Computed values

| Formula | Symmetry | Case | Theory | Remark | Result |
|---|---|---|---|---|---|
| Nb$_{3}$Ru | Pm$\bar{3}$n | neutral ruthenium-site vacancy, supercell of 32 atoms | r2SCAN | - | average DOS within approximately ±0.4 eV of the Fermi level 0.806 states/eV per atom |
| Ca$_{2}$IrPdN$_{2}$ | Pmmm | - | LDA | - | average DOS within approximately ±0.4 eV of the Fermi level 0.435 states/eV per atom |
| NbMo3S8 | - | sheet | PBEsol | - | average DOS within approximately ±0.4 eV of the Fermi level 0.336 states/eV per atom |
| ZrCuGe | Pnma | - | r2SCAN | - | average DOS within approximately ±0.4 eV of the Fermi level 0.411 states/eV per atom |
| Nb$_{3}$WMn$_{8}$ | P3m1 | copper on the manganese site (site 2 of 4), sublattice concentration 1/24 | MS1 | - | average DOS within approximately ±0.4 eV of the Fermi level 1.210 states/eV per atom |
| YCu$_{11}$Zn | P$\bar{1}$ | - | r2SCAN | - | average DOS within approximately ±0.4 eV of the Fermi level 0.354 states/eV per atom |
| ordered WTe$_{1.75}$S$_{0.25}$ | Pm | - | r2SCAN+rVV10 | - | average DOS within approximately ±0.4 eV of the Fermi level 0.229 states/eV per atom |
| Pt$_{2}$Ge | P31m | - | r2SCAN+SOC | - | average DOS within approximately ±0.4 eV of the Fermi level 0.244 states/eV per atom |
| Ti3Co | Cmcm | - | AM05+U | - | average DOS within approximately ±0.4 eV of the Fermi level 1.274 states/eV per atom |
| UFeAs$_{2}$ | P4/nmm | cobalt on the iron site, 12.5% Co substitution | r2SCAN | doubtful | average DOS within approximately ±0.4 eV of the Fermi level 0.567 states/eV per atom; spin polarization near E$_{F}$ -49.54 %; cell spin magnetic moment 2.62 μ_B; largest atomic spin magnetic moment 2.386 μ_B |
| Ca$_{2}$PtPd$_{3}$Ga$_{4}$ | P$\bar{4}$m2 | neutral gallium-on-palladium antisite (4-fold site), supercell of 30 atoms | r2SCAN | - | average DOS within approximately ±0.4 eV of the Fermi level 0.449 states/eV per atom |
| ordered HfTaSe$_{3.5}$Te$_{0.5}$ | Pm | neutral tantalum-site vacancy (site 2 of 2), supercell of 24 atoms | rVV10 | - | average DOS within approximately ±0.4 eV of the Fermi level 0.357 states/eV per atom |
| Ti$_{4}$Co$_{7}$Ge$_{6}$ | Im$\bar{3}$m | zinc on the cobalt site (4-fold site), sublattice concentration 1/14 | r2SCAN+SOC | - | average DOS within approximately ±0.4 eV of the Fermi level 0.691 states/eV per atom |
| VNi$_{2}$Zn | P4/mmm | cadmium on the zinc site, sublattice concentration 1/8 | HSE06 | - | average DOS within approximately ±0.4 eV of the Fermi level 0.442 states/eV per atom |
| Cu$_{2}$GeS$_{3}$ | Imm2 | manganese on the germanium site, sublattice concentration 1/5 | r2SCAN | - | average DOS within approximately ±0.4 eV of the Fermi level 0.275 states/eV per atom; spin polarization near E$_{F}$ 28.24 %; cell spin magnetic moment 3.715 μ_B; largest atomic spin magnetic moment 3.999 μ_B |
| LaAu$_{2}$Zn$_{2}$ | I4/mmm | indium on the zinc site, sublattice concentration 1/10 | PBEsol | - | average DOS within approximately ±0.4 eV of the Fermi level 0.547 states/eV per atom |
| MoAl$_{5}$ | C2/c | manganese on the molybdenum site, sublattice concentration 1/6 | PBEsol | - | average DOS within approximately ±0.4 eV of the Fermi level 0.308 states/eV per atom; spin polarization near E$_{F}$ 2.00 %; cell spin magnetic moment 0.544 μ_B; largest atomic spin magnetic moment 0.662 μ_B |
| WSn$_{3}$S$_{5}$Se$_{3}$ | Cm | neutral tungsten self-interstitial, supercell of 24 atoms | HISS | - | average DOS within approximately ±0.4 eV of the Fermi level 0.231 states/eV per atom |
| Ti$_{3}$Ru$_{2}$Au | P4/mmm | - | TM | - | average DOS within approximately ±0.4 eV of the Fermi level 0.744 states/eV per atom |
| La2Rh3CuGa4 | P-4m2 | - | r2SCAN | - | average DOS within approximately ±0.4 eV of the Fermi level 0.661 states/eV per atom |
| Ir | I4/mmm | - | r2SCAN+D3(BJ)-ATM+SOC | - | average DOS within approximately ±0.4 eV of the Fermi level 0.908 states/eV per atom |
| MgLa$_{2}$Cu$_{4}$Si$_{3}$ | P$\bar{4}$m2 | - | PBEsol | - | average DOS within approximately ±0.4 eV of the Fermi level 0.440 states/eV per atom |
| W$_{3}$Ti$_{5}$Si$_{8}$ | Pmm2 | neutral silicon-site vacancy (site 3 of 4), supercell of 32 atoms | PBEsol | - | average DOS within approximately ±0.4 eV of the Fermi level 0.622 states/eV per atom |
| Y3PdCu2 | P4/mmm | neutral Y vacancy (next to 4 Cu and 4 Pd), 24-atom cell | HSE06 | - | average DOS within approximately ±0.4 eV of the Fermi level 0.590 states/eV per atom |